Calculated properties

monoclinic BiCd2Ba4As3 (Cm, no. 8); r2SCAN+SOC (remark: doubtful: the gap is so narrow that the bands may be inverted); hole mass (harmonic mean over directions): 0.273 m_e
monoclinic SnThK2Se2S2 (P2/m, no. 10); B1WC; computed band gap: 2.06 eV
Cs3InCl6 (R-3); PBEsol; volume: 36.0 Å³ per atom
tetragonal BiAuO4 (I-4, no. 82); PBEsol (remark: without LO-TO splitting); highest zone-center phonon frequency: 580 cm⁻¹
tetragonal InCd2AgSe4 (I-42m, no. 121); optB88-vdW; formation energy: -0.50 eV per atom
tetragonal InLiO2 (I-42d, no. 122); r2SCAN+D3(BJ); mean electronic relative permittivity: 3.720; long-wavelength refractive index (mean over directions): 1.929; birefringence (extraordinary less ordinary index): 0.039
HgZnSeTe (Cc); PET-OMAD-S (machine-learned potential); formation energy: -0.34 eV per atom
hexagonal Ga2NiZr6 (P-62m, no. 189), at 4 GPa; HSE06 (remark: doubtful: the k-mesh, or the interpolation on it, may be too coarse); density of states within about 0.2 eV of the Fermi level: 0.886 states/eV per atom
monoclinic Sn6S3SeTe2 (C2/m, no. 12); PET-OMat-S (machine-learned potential); formation energy: -0.37 eV per atom
monoclinic NbTaSn2O7 (Cm, no. 8); PBEsol; hole mass (harmonic mean over directions): 0.762 m_e; shear modulus (Hill average): 38.41 GPa; Young's modulus (Hill average): 99.58 GPa; highest zone-centre vibration of the computed cell: 811.8 cm⁻¹; energy of mixing from Sn2Nb2O7 and Sn2Ta2O7 in the C2/m structure: 0.788 meV/atom; Poisson's ratio (Hill average): 0.296
monoclinic InSbF6 (C2/m, no. 12), +2.25% shear strain between [100] and [010]; r2SCAN; mean distance to the nearest neighbour: 2.098 Å; shortest distance from Sb to its first shell of neighbours: 2.190 Å; longest distance from Sb to its first shell of neighbours: 2.202 Å
InGaTe (P3m1), +2% uniaxial strain along [0001], other dimensions held; HSE06; computed band gap: 0.00 eV